First-principles data

| crystal | symmetry | theory | result |
|---|---|---|---|
| Ti4Mn3Au | P4/mmm | r²SCAN | spin-wave bandwidth 521 meV; spin-wave exchange stiffness D 1570 meV Å²; exchange stiffness 8.7 pJ/m |
| Sc2Co2Si | Immm | r²SCAN | spin-wave bandwidth 750 meV; spin-wave exchange stiffness D 1410 meV Å²; exchange stiffness 7.1 pJ/m |
| Ca2FePt3Si4 | P-4m2 | r²SCAN | spin-wave bandwidth 130 meV |
| Mg6ZnCrO8 | P4/mmm | r²SCAN | spin-wave bandwidth 132 meV; spin-wave exchange stiffness D 102 meV Å²; exchange stiffness 1.1 pJ/m |